Calculated properties

r2SCAN+rVV10 gives GaAlSb2 (space group R3m) a r2SCAN phonon thermal conductivity in the a direction at 300 K from Boltzmann transport theory of 41.33 W/m·K, a κ_L along b at 300 K (r2SCAN, phonon BTE) of 41.33 W/m·K, a c-axis phonon thermal conductivity κ_ph at T = 300 K (Boltzmann transport equation, r²SCAN meta-GGA) of 38.05 W/m·K, a phonon MFP at 50% of cumulative κ_L at 300 K from the Boltzmann transport equation with r2SCAN of 825.6 nm, an isotopically pure average lattice thermal conductivity at 300 K (r2SCAN, BTE) of 41.11 W/m·K and a relative weight of four-phonon processes in the scattering of heat-conducting phonons at 300 K (r2SCAN Boltzmann transport) of 18.9 %.

r2SCAN gives rhombohedral Hf3Be3C5 (space group R3m) an E_f of -0.36 eV/atom.

r2SCAN predicts that monoclinic LiAlW2Si3N8 (space group Pm) (temperature: 300) has a relative weight of four-phonon processes in the scattering of heat-conducting phonons at 300 K (r2SCAN Boltzmann transport) of 2.8 % and a phonon MFP at 50% of cumulative κ_L at 300 K from the Boltzmann transport equation with r2SCAN of 217.8 nm.

r2SCAN+U gives Ba4NiO5 (space group Immm) a bulk elastic modulus of 88 GPa.